First-principles data

formula  symmetry  theory  volume at 300 K from a machine-learned potential including vibrational effects [Å3/atom]
ordered MgBe₄Se₃.₅S₁.₅  P4̄m2  a learned potential, at 300 K with vibrations, on a structure that the potential relaxed and DFT didn't  17.75